First-principles data

crystal & symmetry & theory & remark & ΔE$_{mix}$ vs. Fm$\bar{3}$m NaCl and Fm$\bar{3}$m NaI [meV atom⁻¹] \\
\hline
Na$_3$I$_2$Cl & C2/c & DFT-PBE & doubtful: it includes the strain energy of another functional's geometry & 27.57 \\